DFT results

Task: estimate the r²SCAN result for BaTeS$_{2}$O$_{8}$ (C2/m, monoclinic).
Answer: electron mass (along b) 0.60 m_e, electron mass (at 9° from the normal to the bc plane) 8.7 m_e and electron mass (at 9° from c) 30 m_e

Task: estimate the r²SCAN result for Mg$_{2}$Ni (I4/mcm, tetragonal).
Answer: reflectance (450 nm) 65 %, reflectance (550 nm) 53 %, reflectance (633 nm) 60 % and reflectance (650 nm) 60 %

Q: What does r2SCAN+SOC give for CoNiAl$_{2}$ (P4/mmm, tetragonal)?
A: The orbital moments (spins along c, Co) is 0.030 μB, the orbital moments (spins along c, Ni) is 0.010 μB, the orbital moments (spins along a, Co) is 0.030 μB and the orbital moments (spins along a, Ni) is 0.005 μB.

Q: What does r²SCAN give for MnAl$_{2}$Ge (Cmcm, orthorhombic)?
A: The shear modulus is 73.2 GPa, the Young's modulus is 177 GPa, the Poisson ratio is 0.21, the density is 5.06 g/cm³, the hydrostatic bulk modulus is 99.8 GPa and the universal anisotropy index is 0.56.

Q: What does r²SCAN give for AcZrSbO$_{6}$ (P$\bar{3}$1c, trigonal)?
A: The mean electron mass is 0.64 m_e.

Q: What does r²SCAN give for the 121Sb Mössbauer spectrum of Y2Pt2BiSb (Pm)?
A: The mean isomer shift against InSb is 1.42 mm/s.

Q: What does r2SCAN+U+rVV10 give for Cs5FeO4 (P21/c)?
A: The magnetisation is 0.12 T.

Task: estimate the r²SCAN result for BaPdPt$_{2}$Ga$_{4}$ (R$\bar{3}$m, rhombohedral).
Answer: states at the Fermi level per eV per atom of its element (Ba 5d) 0.28, states at the Fermi level per eV per atom of its element (Pd 4d) 0.16, states at the Fermi level per eV per atom of its element (Pt 5d) 0.20, states at the Fermi level per eV per atom of its element (Ga 4s) 0.058 and states at the Fermi level per eV per atom of its element (Ga 4p) 0.22

Q: What does r²SCAN give for RhIr$_{2}$Pt (P4mm, tetragonal)?
A: The bulk modulus is 322 GPa.

Q: What does HSE give for Zr$_{2}$CoIr$_{3}$Si$_{4}$ (P$\bar{4}$m2, tetragonal)?
A: The theoretical band gap is 0.00 eV.

Q: What does r2SCAN+rVV10 give for Y$_{2}$ZnTe (Cmcm, orthorhombic)?
A: The elastic constant (C11) is 89.5 GPa, the elastic constant (C12) is 45.1 GPa, the elastic constant (C13) is 62.6 GPa, the elastic constant (C22) is 99.0 GPa, the elastic constant (C23) is 40.2 GPa and the elastic constant (C33) is 101 GPa.

Q: What does r2SCAN+rVV10 give for C$_{6}$H$_{7}$NO$_{3}$ (P2$_{1}$/m, monoclinic)?
A: The elastic constant (C46) is 1.5 GPa.

Task: estimate the r²SCAN result for the 155Gd Mössbauer spectrum of RbGdNiO3 (Cmcm).
Answer: isomer shift against a source in SmPd3 (Gd) 0.49 mm/s, quadrupole coupling (Gd) 9.22 mm/s, field gradient Vzz (Gd) 20.9 ×10²¹ V/m² and field gradient's asymmetry (Gd) 0.53

Task: estimate the r²SCAN result for LaZrCo$_{10}$ (Pmmm, orthorhombic).
Answer: mean Bader basin volume (La) 19.7 Å³, mean Bader basin volume (Zr) 13.9 Å³ and mean Bader basin volume (Co) 13.2 Å³

Q: What does r²SCAN give for Hf$_{3}$V$_{8}$Mo (P3m1, trigonal)?
A: The volume is 15.6 Å³/atom.

Q: What does r²SCAN give for In$_{5}$Sn$_{6}$ (C2/m, monoclinic)?
A: The states at Fermi level with spin-orbit coupling is 0.43 per eV per atom.

Task: estimate the r²SCAN result for YSc$_{5}$Al$_{3}$ (P6$_{3}$/mcm, hexagonal).
Answer: plasma frequency 2.52 eV, rms Fermi velocity 2.36 ×10⁵ m/s, resistivity times mean free path 20.0 ×10⁻¹⁶ Ω m², lowest plasma frequency 2.18 eV, highest plasma frequency 3.09 eV and resistivity times mean free path along best axis 13.6 ×10⁻¹⁶ Ω m²

Q: What does r2SCAN+rVV10 shifted to the HSE06 gap give for Rb$_{3}$TaPoSe$_{3}$ (R3m, rhombohedral)?
A: The refractive index at 589 nm (across c) is 2.35 and the refractive index at 589 nm (along c) is 2.44.

Task: estimate the r2SCAN+rVV10 result for Y$_{2}$Fe (I4/mmm, tetragonal).
Answer: net moment 0.00 μB/atom

Q: What does r2SCAN+rVV10 give for Rb2USe2Br2 (I4/mmm)?
A: The distance to the next valence band of its spin is 0.11 eV.

Q: What does r²SCAN give for Hf$_{8}$In (I4/mmm, tetragonal)?
A: The colour CIELAB (L*) is 78, the colour CIELAB (a*) is 1, the colour CIELAB (b*) is 5 and the colour CIELAB (C*) is 5.

Q: What does r²SCAN give for ScZrAg$_{2}$ (P4mm, tetragonal)?
A: The permittivity at 633 nm (ε1) is -0.18 and the permittivity at 633 nm (ε2) is 24.

Q: What does r2SCAN+rVV10 give for Ge$_{2}$IrTe$_{2}$Se$_{2}$ (C2/m, monoclinic)?
A: The reflectance (450 nm) is 39 %, the reflectance (550 nm) is 44 %, the reflectance (633 nm) is 38 % and the reflectance (650 nm) is 37 %.

Q: What does r²SCAN give for Sr$_{2}$CuRuO$_{6}$ (Cm, monoclinic)?
A: The gap slope with pressure is 1.6 meV/GPa, the theoretical gap slope with log volume is -0.24 eV, the theoretical least direct gap slope with log volume is -0.17 eV, the log moment slope with log volume is -0.40 and the hydrostatic bulk modulus is 147 GPa.

Task: estimate the r²SCAN result for Y$_{8}$Pd$_{24}$Al (Pm$\bar{3}$m, cubic).
Answer: nearest neighbours (Pd–Al) 2.40 Å, nearest neighbours (Pd–Pd) 2.77 Å and nearest neighbours (Y–Pd) 2.91 Å

Task: estimate the r2SCAN+SOC result for C$_{6}$H$_{10}$Cl$_{4}$N$_{2}$Pt (P2$_{1}$/c, monoclinic).
Answer: valence spin splitting 0.00 meV, valence spin splitting coefficient α 0.00 eV Å, conduction spin splitting 0.00 meV and conduction spin splitting coefficient α 0.00 eV Å

Task: estimate the r²SCAN result for La$_{3}$PtIn$_{11}$ (P4/mmm, tetragonal).
Answer: permittivity at 633 nm (ε1) -16 and permittivity at 633 nm (ε2) 27

Q: What does r²SCAN give for Nb$_{3}$AlN (Cmcm, orthorhombic)?
A: The field gradient Vzz (Al) is -1.64 ×10²¹ V/m², the field gradient's asymmetry (Al) is 0.86, the quadrupole coupling size (Al) is 5.80 MHz, the highest NQR line (Al) is 1.57 MHz, the field gradient Vzz (N) is -1.34 ×10²¹ V/m² and the field gradient's asymmetry (N) is 0.81.

Task: estimate the HSE result for KReCl$_{6}$ (F$\bar{4}$3m, cubic).
Answer: theoretical least direct gap 1.16 eV

Task: estimate the r²SCAN result for Y$_{2}$Mg$_{3}$Au$_{4}$ (P$\bar{3}$m1, trigonal) (remark: metallic, and in good metals electrons carry most of the heat).
Answer: bulk over shear modulus 3.95, longitudinal sound speed 3.35 km/s, transverse sound speed 1.46 km/s, mean sound speed 1.65 km/s, Debye temperature 178 K and minimum lattice thermal conductivity 0.46 W/(m K)

Task: estimate the r²SCAN result for V$_{12}$WSn$_{3}$ (Pmmm, orthorhombic).
Answer: nearest neighbours (V–V) 2.31 Å, nearest neighbours (V–W) 2.65 Å and nearest neighbours (V–Sn) 2.75 Å

Task: estimate the r²SCAN result for Cs2TiOF4 (Cmcm).
Answer: energy above hull 18 meV/atom, cohesive energy 4.88 eV/atom and density 4.02 g/cm³